r2SCAN+rVV10 run on PaAs(100)/BeTe(110) stack, lattice match 2 finished: minimum interfacial distance = 2.47 angstrom, interfacial dipole energy = -0.890 eV
r2SCAN+rVV10 run on P6/mmm TaB2(10-12) on F-43m CdSe(110), fit 3 finished: minimum interfacial distance = 2.52 angstrom, interfacial dipole energy = -0.350 eV
r2SCAN+rVV10 run on Al(111)/Rb2Se(111) stack finished: minimum interfacial distance = 2.72 angstrom, interfacial dipole energy = 3.29 eV
r2SCAN+rVV10 run on Ta2B(001)/InGaO3(11-20) stack finished: minimum interfacial distance = 2.02 angstrom, interfacial dipole energy = 1.15 eV
r2SCAN+rVV10 run on SrSn(010)/ScPO4(110) stack finished: minimum interfacial distance = 2.43 angstrom, interfacial dipole energy = -1.43 eV
r2SCAN+rVV10 run on Pm-3n Mo3Ge(100) on R-3c ScBO3(10-14) finished: minimum interfacial distance = 2.17 angstrom, interfacial dipole energy = 0.801 eV
r2SCAN+rVV10 run on Ir(100)/GaAs(100) stack, lattice match 4 finished: minimum interfacial distance = 2.47 angstrom, interfacial dipole energy = 0.0553 eV
r2SCAN+rVV10 run on Y2C(10-14)/rhombohedral Ga2O3(01-12) stack finished: minimum interfacial distance = 2.04 angstrom, interfacial dipole energy = -1.04 eV
r2SCAN+rVV10 run on CaAg(010)/Bi2Se3(0001) stack finished: minimum interfacial distance = 2.56 angstrom, interfacial dipole energy = -2.33 eV
r2SCAN+rVV10 run on Pd3Te2(021)/Li2PdO2(001) stack finished: minimum interfacial distance = 2.26 angstrom, interfacial dipole energy = 1.21 eV
r2SCAN+rVV10 run on SrPd2(100)/InN(10-10) stack finished: minimum interfacial distance = 2.40 angstrom, interfacial dipole energy = -2.05 eV
r2SCAN+rVV10 run on Al(111)/ScNiSb(110) stack finished: minimum interfacial distance = 2.38 angstrom, interfacial dipole energy = 0.241 eV